AuAl2 (space group Fm-3m), H trapped at a vacancy of Au; PBEsol on rescaled r²SCAN geometries (remark: not checked against measurements); common logarithm of the vacancy content per matrix atom that puts half of the H in H–vacancy complexes at 100 °C -13.4; common logarithm of the vacancy content per matrix atom that puts half of the H in H–vacancy complexes at 400 °C -7.5; common logarithm of the vacancy content per matrix atom that puts half of the H in H–vacancy complexes at 800 °C -4.8
beta-MoCl3; RPBE//rev-vdW-DF2 (remark: open d shells are described poorly without a U; only collinear orders in a small cell were searched); M_tot per f.u. 0.00 μB; largest site-resolved magnetic moment 1.36 μB
diamond cubic Si, V_Si, charge +1, spin 1/2, about D2d symmetry, nucleus: Si with 4 Si at 2.35 to 2.41 Å, 2.39 Å from the atom with the most spin, mean of 4 alike; DD-PBE0 on HSE06 geometries (remark: the ground state is unsure; may not be the lowest state of this charge; not fully relaxed; not the lowest state that a search found; the isotropic part lacks core polarization); ²⁹Si Fermi contact term 2.71 MHz; silicon-29 dipolar hyperfine coupling constant (A∥ − A_iso)/2 0.59 MHz
the gas-phase dissociative electron attachment e⁻ + NiI2 → NiI + I⁻; PBE0-D3(BJ)//ωB97X-D3(BJ) (remark: not checked against measurements); minimum energy thermochemically required for the reaction at 0 K -0.42 eV